According to r²SCAN, Zr3GeN [Cmcm] has a bulk modulus B0 of 166 GPa.
According to r²SCAN, NbWO4 [P-1] has a bulk modulus B0 of 270 GPa.
According to r²SCAN, Ti2ON2 [P1] has a bulk modulus B0 of 231 GPa.
At the r²SCAN level, Ag3NbS4 [P-43m] shows a bulk modulus B0 of 24 GPa.
At the r2SCAN+rVV10 level, Pb2TiO6 [Pbcn] shows a bulk modulus B0 of 154 GPa.
According to r²SCAN, MoO3 [P2_1] has a bulk modulus B0 of 95 GPa.
At the r2SCAN+rVV10 level, AuRh2S4 [P2/m] shows a bulk modulus B0 of 72 GPa.
At the r2SCAN+rVV10 level, InCl [P4/nmm] shows a bulk modulus B0 of 17 GPa.